Computed values

crystal  space group  system  theory  remark  ionisation energy [eV]
MgIn2Se4  I-42m  (101) surface, 5.2 Å film  HSE06  -  6.8
FrRbMnF6  F-43m  (110) surface, 12.5 Å film  r2SCAN  -  7.6
orthorhombic Ga2Te5 (digallium pentatelluride)  Cmc2_1  freestanding sheet, layer number N = 1  HISS  -  5.5
InSn2Sb  I-42d  (110) surface, 4.6 Å film  HSE06  -  4.5
monoclinic yttrium scandium oxide (YScO4)  Cm  (010) facet, 3.5 Å thick layer  HSE06  -  5.8
tetragonal PbClI(100)  P4/nmm  11.8 Å thick layer  r2SCAN+rVV10  -  6.7
orthorhombic Zn2MgS2Te(100)  Imm2  10.0 Å thick layer  PBEsol+D3(BJ)  -  5.2
monoclinic barium tantalum oxide (Ba2Ta2O7)  C2/m  (110) facet, 18.6 Å thick layer  r2SCAN  -  6.3
monoclinic barium tin niobium oxide (BaSnNb2O8)  C2/m  (110) facet, 10.0 Å thick layer  HISS+SOC  -  8.3
orthorhombic AlInS2Se  Cmc2_1  freestanding sheet, 2-layer  HSE06+D3  -  7.2
rhombohedral MgI2 (magnesium iodide)  R-3m  freestanding sheet, layer number N = 1  MS1  -  6.7
monoclinic germanium oxide(001)  -  9.6 Å thick layer  LDA  -  7.9
hexagonal ordered InSe0.5S0.5  P6_3mc  freestanding sheet, 4-layer  HSE06+D3  -  6.1
monoclinic HgRbSbSe3(001)  P2_1/c  12.6 Å thick layer  PBEsol  -  4.2
WSTe  -  neutral tungsten-on-tellurium antisite (W(Te)) in a sheet, periodic cell with 48 atoms  r2SCAN  doubtful  5.2
SrIn2N2  P63/mmc  (11-20) surface, 3.5 Å film  PBEsol  -  3.1
monoclinic magnesium cadmium zinc telluride (MgCdZn3Te5)  Cm  (010) facet, 8.8 Å thick layer  r2SCAN  -  5.6
tetragonal PtCs2F4Cl2(100)  I4/mmm  10.4 Å thick layer  LDA  -  6.7
rhombohedral In5N3As2(11-20)  R-3m  3.5 Å thick layer  HSE12s  doubtful: this k-mesh is coarse for a metal  5.4
HfTeSe4  C2/m  sheet, 3 layers  TASK  -  5.6
alpha-ruthenium tetraphosphide(010)  -  9.3 Å thick layer  HSE06  -  5.6
monoclinic lead tin selenide (Pb4SnSe5)  C2/m  (110) facet, 8.1 Å thick layer  N12  -  4.4
trigonal GaBP2(11-20)  P3m1  8.7 Å thick layer  MS0  -  5.4
rhombohedral Y2GeCl2  R-3m  freestanding sheet, layer number N = 1  HSE06+D3  -  4.5